Simulation summary

ωB97M-V//ωB97X-D3(BJ) run on the gas-phase dissociation SiEt4 → SiEt3 + C2H5 (remark: not checked against measurements) finished: bond dissociation energy at 0 K = 3.85 eV
ωB97M-V/SMD//B3LYP-D4 with 12 explicit outer waters and a learned potential's vibrations run on aqueous conversion of [In(C2H8N2)(H2O)4]³⁺ (octahedral, singlet, ligand bound by 2 amine N) to [In(C2H9N2)(OH)(H2O)4]³⁺ (octahedral, singlet, ligand bound by 1 amine N, protonated at amine N), balanced by liquid water; ligand, in any protonation state: ethylenediamine (remark: not checked against measurements; unsure by about 10 kJ/mol) finished: standard Gibbs energy change at 25 °C = 4.0 kJ/mol